Simulation summary

Crystal, Case, Functional, Remark, Result
"OH-terminated SiO2(101) (α-cristobalite, single silanols, 4.9 OH nm⁻²)", "etch step (*O)3SiBr + HCl(g) → (*O)3SiCl + HBr(g) (HCl replacing Br), 1.63 nm² cell", transition-state theory on HSE06-D3(BJ)//r2SCAN+rVV10 with a CCSD(T) cluster correction, r2SCAN+rVV10 missed its lab check on barriers, decadic logarithm of the barrier-crossing frequency per vacant site in s⁻¹ from the gas at 1 Torr and 25 °C -29.5; decadic logarithm of the barrier-crossing frequency per vacant site in s⁻¹ from the gas at 1 Torr and 250 °C -15.8; decadic logarithm of the barrier-crossing frequency per vacant site in s⁻¹ from the gas at 1 Torr and 600 °C -8.4; common logarithm of the rate coefficient in s⁻¹ for crossing the barrier from the adsorbed state at 25 °C -26.6; common logarithm of the rate coefficient in s⁻¹ for crossing the barrier from the adsorbed state at 250 °C -9.8; common logarithm of the rate coefficient in s⁻¹ for crossing the barrier from the adsorbed state at 600 °C -0.9
"Ge(111), with one H on each top Ge atom", "etch step (*Ge)SiHF2 + H2O(g) → *GeH + SiHF2(OH)(g) (H2O breaking the last Si-Ge back bond), 1.25 nm² cell", transition-state theory on HSE06-D3(BJ)//r2SCAN+rVV10 with a CCSD(T) cluster correction, r2SCAN+rVV10 missed its lab check on barriers, decadic logarithm of the barrier-crossing frequency per vacant site in s⁻¹ from the gas at 1 Torr and 25 °C -16.5; decadic logarithm of the barrier-crossing frequency per vacant site in s⁻¹ from the gas at 1 Torr and 250 °C -8.7; decadic logarithm of the barrier-crossing frequency per vacant site in s⁻¹ from the gas at 1 Torr and 600 °C -4.5; common logarithm of the rate coefficient in s⁻¹ for crossing the barrier from the adsorbed state at 25 °C -8.4